{"compound": "parallel bilayer of WSi₂N₄ sliding from AbBcBbA BcCaCcB to AbBcBbA CaAbAaC stacking", "system": "in-plane lattice strained +2% along both axes, site letters run upward, cations lowercase and anions uppercase", "method": "r²SCAN+rVV10", "remark": "this method missed its lab check", "width of a shear stacking boundary according to the Frenkel-Kontorova model [nm]": 6.78}
{"compound": "parallel bilayer of MoSi₂N₄ sliding from AbBcBbA BcCaCcB to AbBcBbA CaAbAaC stacking", "system": "under a normal load of 4 GPa, stacking sequence read from the bottom, uppercase = anion", "method": "LDA", "remark": "the same calculation in r2SCAN+rVV10 missed its lab check", "width of a shear stacking boundary according to the Frenkel-Kontorova model [nm]": 4.89}